First-principles data

When CuNiAl (space group Imma, #74) is calculated with PBEsol, the aggregate shear-wave velocity V_S is 3.192 km s⁻¹ and the Debye temperature (elastic) is 461.7 K.
We ran r2SCAN on Ga2BP3 (space group Cmc21) (-1.5% uniaxial strain along [010]) and found that its mean atomic volume is 17 Å³/atom.
When RhAcH₆ (space group R3̄m, #166) (-1% equibiaxial strain in (0001)) is calculated with r2SCAN, the lowest ω_opt(Γ) (< 0 if imaginary) is 85.93 1/cm.
When TaTiGe (space group Pmmn, #59) is calculated with PET-OMAD-S (machine-learned potential), the mean atomic volume is 17 Å³/atom.
We ran r2SCAN on Al₂GaP₃ (space group I4̄m2, #119) (ε_biax = +2% in the (001) plane, all other strains zero) and found that its calculated band gap E_g is 1.9 eV.
When CoNi5Mg2C2 (space group I4/mmm) is calculated with PBEsol, the near-Fermi-level density of states (DOS, window half-width ≈ 0.4 eV) is 0.685 states/eV per atom, the degree of spin polarisation around E_F is 1.23 %, the G_Hill is 72.90 GPa, the Young's modulus (Voigt–Reuss–Hill average) is 194.4 GPa, the highest phonon frequency at q = 0 for the cell used in the calculation is 759.1 1/cm and the highest spin magnetic moment among all atomic sites is 0.565 μ_B.
We ran PBEsol on MoS3 (space group Imma) (-1% biaxial strain in the (001) plane) and found that its lowest ω_opt(Γ) (< 0 if imaginary) is -160.6 1/cm.
When TaPtSe3Te (space group Cm) (-3.6% biaxial strain in the (100) plane, other dimensions held) is calculated with rVV10, the lowest ω_opt(Γ) (< 0 if imaginary) is 69.31 1/cm.
When LiO₂Cl (space group Cmcm, #63) is calculated with r²SCANh, the calculated lowest direct bandgap is 4.630 eV.
We ran optB88-vdW on AuCs₅O₂Se (space group P4/mmm, #123) and found that its mean atomic volume is 38 Å³/atom.
We ran SG4 on ZnZr₃ (space group Pm3̄m, #221) and found that its formation energy from the elements is -0.1 eV atom⁻¹.
We ran optB88-vdW on TiSeTe (space group C2/m) and found that its near-Fermi-level density of states (DOS, window half-width ≈ 0.2 eV) is 0.356 states/eV per atom.
When SnZnAu₂Se₃S (space group Cm, #8) is calculated with MS2 (remark: doubtful: the gap is so narrow that the bands may be crossed or inverted), the calculated lowest direct bandgap is 0.082 eV.
When CuAgBa₂Te₂F₂ (space group P4̄m2, #115) (at p = 1 GPa) is calculated with HSE06, the calculated band gap E_g is 2.4 eV.
When 1T-TiTe₂ (space group P3̄m1, #164) (ε_[11̄00] = +1.5%, uniaxial) is calculated with HSE06+D3(BJ), the near-Fermi-level density of states (DOS, window half-width ≈ 0.2 eV) is 0.321 states/eV per atom, the average Fermi velocity is 5.238 10⁵ m/s, the strain energy is 1.670 meV/atom and the uniaxial normal stress (compression negative) is 1.457 GPa.
We ran EAM (force field) on Pt₂NiCo₆Ti₃ (space group C2/m, #12) (remark: doubtful: it relaxed to a cell whose proportions differ from the given one's by over 8%) and found that its bulk modulus B_0 is 174 GPa.
When Au4O3 (space group I41/amd) is calculated with PBEsol, the near-Fermi-level density of states (DOS, window half-width ≈ 0.4 eV) is 0.350 states/eV per atom.
When CoW₂Mo (space group Ama2, #40) is calculated with r2SCAN, the net magnetic moment μ is 0.6 Bohr magnetons per atom.
We ran optB86b-vdW on HfNbRuN3 (space group P312) and found that its calculated band gap E_g is 0.0 eV.
When Ba2LaTaSe6 (space group R-3) is calculated with MACE-MPA-0+D3(BJ) (machine-learned potential), the lowest ω_opt(Γ) (< 0 if imaginary) is 22.43 1/cm.
We ran optB88-vdW on PbSi7C8 (space group P-4m2) (remark: doubtful: it includes the strain energy of another functional's geometry) and found that its formation energy from the elements is 0.0 eV atom⁻¹.
When MgGaPd2 (space group Fm-3m) is calculated with SevenNet-0 (machine-learned potential) (remark: without LO-TO splitting), the top zone-centre optical mode is 225 1/cm.
We ran HSE06 on BaAgI2Br (space group C2) and found that its mean atomic volume is 40 Å³/atom.
When Pb3Zn2SeTe4 (space group R3m) is calculated with PBEsol, the hole effective mass (harmonic mean over directions) is 0.378 m₀.